Calculated properties

1. EuAu2Ga2 intermetallic (I4/mmm, no. 139): DFT (r2SCAN) calculated density 10.95 g/cc, decomposition energy ΔE_d (compound minus competing phases) 36 meV/atom, cohesive energy of the solid 3.57 eV/atom, electronic density of states at the Fermi level N(E_F) 0.62 per eV per atom
2. TiFe4Al8 (I4/mmm): DFT (r2SCAN) calculated density 4.49 g/cc, decomposition energy ΔE_d (compound minus competing phases) -11 meV/atom, cohesive energy of the solid 4.32 eV/atom, electronic density of states at the Fermi level N(E_F) 0.40 per eV per atom
3. Nowotny phase Mo5Si3C: DFT-PBE calculated density 7.91 g/cc, decomposition energy ΔE_d (compound minus competing phases) 35 meV/atom, cohesive energy of the solid 6.22 eV/atom, electronic density of states at the Fermi level N(E_F) 0.54 per eV per atom
4. niobium selenide (Nb9Se) (P21/m, no. 11): DFT (r2SCAN) calculated density 8.45 g/cc, decomposition energy ΔE_d (compound minus competing phases) 24 meV/atom, cohesive energy of the solid 6.20 eV/atom, electronic density of states at the Fermi level N(E_F) 0.89 per eV per atom
5. TlZnBr3 (Pm-3m): r2SCAN+rVV10 calculated density 6.17 g/cc, decomposition energy ΔE_d (compound minus competing phases) 90 meV/atom, cohesive energy of the solid 2.61 eV/atom
6. BaPH (P21/m): r2SCAN+rVV10 calculated density 3.82 g/cc, decomposition energy ΔE_d (compound minus competing phases) -64 meV/atom, cohesive energy of the solid 3.63 eV/atom
7. barium neodymium vanadium oxide (BaNdV2O6) (Fm-3m, no. 225): DFT-PBE calculated density 6.63 g/cc, decomposition energy ΔE_d (compound minus competing phases) 84 meV/atom, electronic density of states at the Fermi level N(E_F) 0.38 per eV per atom
8. europium beryllium germanide (EuBeGe) (P63/mmc, no. 194): DFT (r2SCAN) calculated density 6.41 g/cc, cohesive energy of the solid 3.84 eV/atom, electronic density of states at the Fermi level N(E_F) 0.80 per eV per atom
9. Th5OsAs4 (P4/nmm): DFT (r2SCAN) calculated density 10.21 g/cc, decomposition energy ΔE_d (compound minus competing phases) 25 meV/atom, cohesive energy of the solid 6.25 eV/atom, electronic density of states at the Fermi level N(E_F) 0.55 per eV per atom
10. CsLiWO4 (Cm): DFT (r2SCAN) calculated density 4.47 g/cc, decomposition energy ΔE_d (compound minus competing phases) -25 meV/atom, cohesive energy of the solid 5.51 eV/atom
11. Sm7Rh3 intermetallic (P63mc, no. 186): DFT (r2SCAN) calculated density 8.34 g/cc, electronic density of states at the Fermi level N(E_F) 0.91 per eV per atom
12. Li2ICl (P-4m2): r2SCAN+rVV10 calculated density 2.87 g/cc, decomposition energy ΔE_d (compound minus competing phases) 39 meV/atom, cohesive energy of the solid 3.21 eV/atom
13. Al3Cu2AsSe4 (I-4m2, no. 119): DFT-PBEsol calculated density 4.61 g/cc
14. Ca3Ni7Cu2 intermetallic (R-3m, no. 166): DFT-PBE calculated density 6.12 g/cc, decomposition energy ΔE_d (compound minus competing phases) -10 meV/atom, cohesive energy of the solid 4.01 eV/atom, electronic density of states at the Fermi level N(E_F) 0.88 per eV per atom
15. manganese molybdenum oxide (MnMo2O7) (R-3, no. 148): r2SCAN+U calculated density 3.03 g/cc, decomposition energy ΔE_d (compound minus competing phases) 30 meV/atom
16. LiPd2Pb intermetallic (Fm-3m, no. 225): DFT (r2SCAN) calculated density 10.66 g/cc, decomposition energy ΔE_d (compound minus competing phases) 7 meV/atom, cohesive energy of the solid 3.58 eV/atom, electronic density of states at the Fermi level N(E_F) 0.40 per eV per atom